We ran vdW-DF on GaAl4As5 (I-4m2) (-1% uniaxial deformation along [110]) and found that its hole mass (harmonic mean over directions) is 0.261 m_e. We ran r2SCAN on kesterite Cu2ZnSiS4 (I-4) (on the lattice of Cu2ZnGeS4) and found that its hole mass (harmonic mean over directions) is 1.120 m_e, its shear modulus (Hill average) is 38.33 GPa, its Young's modulus (Hill average) is 98.04 GPa, its elastic constant C11 is 106.0 GPa and its elastic constant C12 is 55.16 GPa.